* am-HfO2 with a surface F concentration of 6.7 at./nm², surface Hf atom (bonded to 5 O, and to F of the adsorbate; 4.0 Å below the adsorbate-free surface's top heavy atom) beside reacted XeF2 (split into Xe (with no bond to the surface) and 2 × F (on Hf)), adsorbate coverage of 0.84 per nm²: r²SCAN ΔSCF on r²SCAN+rVV10 geometries (remark: its lab check passed, but had no case like this; one small patch, and a learned potential made the glass; the surface is metastable, as it has a lower form; its calibration, in a metal, may not carry over; other products may be lower; less sure for a transition metal in a compound) Hf 4f7/2 BE (vs. E_vac of the adsorbate-free surface, one-point calibration to experiment) 22.30 eV